Calculated properties

SiO₂ (amorphous, dried, strained and exposed Si, free OH: 1.4/nm²), C atom (bonded to H and 2 C; C-C 1.37 to 1.41 Å) of intact adsorbed pyrrole, surface concentration Γ = 0.69 nm⁻² / PBEsol ΔSCF on r2SCAN+rVV10 geometries (remark: not checked against measurements; one small patch, and a learned potential made the glass; the surface is metastable, as it has a lower form) / core-level C 1s binding-energy shift (relative to C bonded to H and 2 C in gaseous pyrrole) 1.41 eV